Task: estimate the transition-state theory on rev-vdW-DF2//r²SCAN+rVV10 result for the reaction [C4H9O3P]H* + RuCp2 → [C4H9O3P]Ru(C5H5)* + CpH (RuCp2 = bis(cyclopentadienyl)ruthenium) at a full inhibitor layer of butylphosphonic acid (bound by BuPO3H2 + OH* → PC4H10O3* + H2O; 3.4 per nm²), less one molecule per cell, on a-SiO<sub>2</sub> slab with 4.1 surface OH per nm² (10 Pa gas pressure, 1.45 nm² cell) (remark: not checked against measurements; one patch of a glass that a learned potential made; the slab has a lower form; with estimated vibrations).
Answer: Arrhenius activation energy of the reaction from the adsorbed state (250 °C) 2.10 eV, log10 of the rate constant of the reaction from the adsorbed state in s⁻¹ (250 °C) -8.6, log10 of the reverse rate constant in s⁻¹ (250 °C) 1.4, Arrhenius activation energy of desorption of the gaseous product (250 °C) 1.53 eV, log10 of the rate constant of desorption of the gaseous product in s⁻¹ (250 °C) 3.2 and log10 of the reaction probability per collision (250 °C) -17.7